- monoclinic SrVHTeO6(10-1) slab (space group #14), O termination above O (out of VO), Sr (out of SrO), O (out of SrO), Te, V (out of VO), HO and O, from the bulk band edges: HSE06 ionization potential 7.00 eV
- hexagonal antiperovskite Ba3SbN (space group #194), sulfur replacing nitrogen (SN): HSE06 transition level above valence band (+1/0) 1.43 eV, transition level below conduction band (+1/0) 0.00 eV
- triclinic SrNi2(PO4)2(001) slab (space group #2), Sr termination above 2 O, from the bulk band edges: HSE06 ionization potential 5.55 eV
- orthorhombic Bi2W2O9 (space group #60), tungsten monovacancy (VW): r2SCAN with HSE06 band edges emission width at 300 K (electron capture at charge -5) 0.63 eV
- α-Al2O3, niobium replacing aluminum (NbAl): HSE06 transition level above valence band (-1/-2) 8.07 eV, transition level below conduction band (-1/-2) 0.02 eV
- Ba4Y2Cu6O13 (space group Pmmm): r2SCAN magnetic moment 0.00 μB/atom
- orthorhombic RhPdP(101) slab (space group #62), Pd termination above P: r2SCAN tensile surface stress averaged over directions 0.8 N/m
- monoclinic Sr2Bi2O2S3 (space group #12), fluorine replacing oxygen (FO): r2SCAN with HSE06 band edges zero phonon line (hole capture at charge 0) 1.56 eV, relaxation energy (hole capture at charge 0) 1.01 eV, mean phonon energy (hole capture at charge 0) 20 meV, lower bound on the Huang Rhys factor (hole capture at charge 0) 51.9, classical barrier to nonradiative capture (hole capture at charge 0) 0.07 eV
- anatase TiO2 (space group #141), titanium–oxygen divacancy (VTi–VO): r2SCAN binding energy (positive if they attract) (v_O(+2) + v_Ti(-4) → v_O–v_Ti(-2)) 1.50 eV
- Tm4O4(BO3)Cl (space group P21/c), N on O's site, site 4e at 0.27 0.11 0.96: HSE06 (remark: 4f levels left out) transition level above valence band (+2/+1) 1.13 eV, transition level below conduction band (+2/+1) 5.40 eV, transition level above valence band (+1/0) 1.57 eV, transition level below conduction band (+1/0) 4.96 eV, transition level above valence band (0/-1) 2.37 eV, transition level below conduction band (0/-1) 4.16 eV
- FeTiO3 (space group #167), random solid solution: r2SCAN+U volume 10.6 Å³/atom
- rhombohedral ZnNiO2(10-14) slab (space group #166), ZnNiO2 termination above ZnNiO2: r2SCAN+U moment within spheres of topmost atoms (Ni) 1.67 μB
- tetragonal Sr4BiPO(110) slab (space group #107), half a plane of Sr termination above Sr2BiPO: r2SCAN+rVV10 surface energy 0.71 J/m2
- monoclinic Sc8As4Se3(010) slab (space group #12), Sc4As2Se termination above Sc4As2Se2: r2SCAN work function 3.25 eV
- tetragonal AgCu2TaSe4 (space group #111), silver monovacancy (VAg), at the chemical potential limit most favorable to the defect: r2SCAN+rVV10 with HSE06 band edges (remark: further charges may be stable) formation energy with Fermi level at valence band top (charge -1) 1.30 eV
- MgVO2 (space group R-3m), (10-110) surface, ending in O over MgV: r2SCAN+U surface energy 2.07 J/m2
- rhombohedral ordered Mg0.5Cd0.5O (space group #160), hydrogen interstitial (H_{i}), at the chemical potential limit most favorable to the defect: r2SCAN with HSE06 band edges formation energy with Fermi level in mid gap -0.18 eV
- scheelite-type BaWO4 (space group #88), niobium replacing tungsten (NbW): r2SCAN with HSE06 band edges zero phonon line (electron capture at charge 0) 4.44 eV, relaxation energy (electron capture at charge 0) 1.01 eV, mean phonon energy (electron capture at charge 0) 57 meV, lower bound on the Huang Rhys factor (electron capture at charge 0) 17.6, classical barrier to nonradiative capture (electron capture at charge 0) 2.92 eV, emission peak if radiative (electron capture at charge 0) 3.43 eV
- Sr2LaGaO5 (space group Fmmm), Mg on La's site: HSE06 transition level above valence band (+1/-1) 0.92 eV, transition level below conduction band (+1/-1) 4.07 eV
- monoclinic NaSr2OsO6(010) slab (space group #14), O termination above O: r2SCAN tensile surface stress averaged over directions -0.8 N/m
- Cs2PdH4 (space group P42/mnm), (201) surface, ending in H over half a plane of Cs, H and Pd: r2SCAN+rVV10 surface energy 0.22 J/m2
- tetragonal ordered Hf0.25Zr0.75O2 (space group #121), oxygen monovacancy (VO), 8i site, fractional coordinates 0.25, 0.25, 0.1, growth regime where this defect forms most readily: r2SCAN with HSE06 band edges (remark: further charges may be stable) formation energy with Fermi level in mid gap -2.30 eV
- chalcopyrite Ga0.5Al0.5P, native phosphorus interstitial (P_{i}), at the chemical potential limit most favorable to the defect: r2SCAN with HSE06 band edges (remark: further charges may be stable) formation energy with Fermi level at valence band top (charge +3) 2.48 eV, formation energy with Fermi level at valence band top (charge +2) 2.63 eV, formation energy with Fermi level at valence band top (charge +1) 2.84 eV, formation energy with Fermi level at valence band top (charge 0) 3.66 eV, formation energy with Fermi level at valence band top (charge -1) 5.03 eV
- Y3Al5O12 (space group Ia-3d), K migration by the interstitial mechanism, garnet, charge +1: r2SCAN (remark: 1 of the search's elastic bands or relaxations gave no result, which could hide a lower path) migration barrier (in all three dimensions) 1.12 eV
- orthorhombic Nb3SiTe6 (space group #62): r2SCAN+rVV10 layer thickness between outermost nuclei 3.80 Å, layer strain when freed 0.0 %, layer spacing in the crystal 7.08 Å, shortest contact between layers 3.92 Å
- rhombohedral La3YO6 (space group #148), self-trapped hole (STH): r2SCAN trapping energy 0.47 eV, level above valence band 1.17 eV, distortion energy 0.70 eV
- monoclinic Na2BeB2O5 (space group #15), native oxygen interstitial (O_{i}): HSE06 transition level above valence band (+1/0) 0.33 eV, transition level below conduction band (+1/0) 6.43 eV, transition level above valence band (0/-1) 3.22 eV, transition level below conduction band (0/-1) 3.54 eV, transition level above valence band (-1/-2) 3.24 eV, transition level below conduction band (-1/-2) 3.52 eV
- bixbyite In2O3 (space group Ia-3), Hf on In's site next to Mo on In's site: PBE0 (remark: Hf_In–Mo_In(+4) may not be converged) transition level above valence band (+4/+3) 1.69 eV
- cubic CuMg3O4(210) slab (space group #221), CuMgO2 termination above Mg2O2: r2SCAN work function 4.38 eV
- laurionite-type Pb(OH)I, carbon replacing oxygen (CO): r2SCAN with HSE06 band edges (remark: further charges may be stable) unpaired electrons (charge +4) 0.00, unpaired electrons (charge +3) 1, unpaired electrons (charge +2) 0.00, unpaired electrons (charge +1) 1, unpaired electrons (charge -1) 1, unpaired electrons (charge -2) 0.00
- tetragonal SnO, gallium replacing tin next to fluorine replacing oxygen (GaSn–FO): HSE06 binding energy (positive if they attract) (F_O(+1) + Ga_Sn(+1) → F_O–Ga_Sn(+2)) 0.48 eV, binding energy (positive if they attract) (F_O(+1) + Ga_Sn(-1) → F_O–Ga_Sn(0)) 0.45 eV
- monoclinic GeAsSe (space group #12), phosphorus replacing selenium (PSe): r2SCAN+rVV10 with HSE06 band edges transition level above valence band (0/-1) 0.84 eV, transition level below conduction band (0/-1) 0.24 eV